{"formula": "Al diffusion along the Σ5 (001) twist grain boundary in fcc Rh", "xc": "RPBE", "remark": "the same calculation in r2SCAN missed its lab check", "activation enthalpy of diffusion in the [310] direction, including any defect formation enthalpy [eV]": 1.61, "activation enthalpy of diffusion in the [-130] direction, including any defect formation enthalpy [eV]": 1.62, "minimum activation energy over directions, referenced to bulk diffusion [eV]": -1.60, "difference between grain-boundary and bulk activation energies plus segregation energy (lowest-barrier direction) [eV]": -1.74}
{"formula": "hydrogen interfacial diffusion at the coincidence-lattice interface of Mo(110) against Ta-terminated WC-type TaN(0001)", "case": "commensurate 15:14 interface supercell, rotated 0.4°, TaN strained 1.4%/-0.7%", "xc": "PBEsol", "remark": "the same calculation in r2SCAN missed its lab check; an idealized interface", "activation enthalpy of diffusion in the [-111] direction, including any defect formation enthalpy [eV]": 0.76, "activation enthalpy of diffusion in the [1-12] direction, including any defect formation enthalpy [eV]": 0.76, "minimum activation energy over directions, referenced to bulk diffusion [eV]": 0.59, "difference between grain-boundary and bulk activation energies plus segregation energy (lowest-barrier direction) [eV]": -0.26}
{"formula": "Si diffusion along the Σ17 (530)[001] symmetric tilt grain boundary in bcc Mo", "xc": "r²SCAN", "remark": "this method missed its lab check", "activation enthalpy of diffusion in the [001] direction, including any defect formation enthalpy [eV]": 2.06, "activation enthalpy of diffusion in the [3-50] direction, including any defect formation enthalpy [eV]": 2.72, "minimum activation energy over directions, referenced to bulk diffusion [eV]": -2.18, "difference between grain-boundary and bulk activation energies plus segregation energy (lowest-barrier direction) [eV]": -2.81}
{"formula": "B diffusion along the (10-11)[1-210] symmetric tilt grain boundary in hcp Ru", "xc": "RPBE", "remark": "the same calculation in r2SCAN missed its lab check", "activation enthalpy of diffusion in the [1-210] direction, including any defect formation enthalpy [eV]": 1.07, "activation enthalpy of diffusion in the [10-1-2] direction, including any defect formation enthalpy [eV]": 1.98, "minimum activation energy over directions, referenced to bulk diffusion [eV]": -0.59, "difference between grain-boundary and bulk activation energies plus segregation energy (lowest-barrier direction) [eV]": -1.06}